Simulation summary

Q: What does ωB97M-V//ωB97X-D3(BJ) give for gaseous SiH2Et (name: ethyldihydridosilicon) (remark: not checked against measurements)?
A: The vertical ionization energy is 7.92 eV, the adiabatic ionization energy is 6.93 eV, the vertical electron affinity is 0.71 eV and the anion vertical detachment energy is 1.72 eV.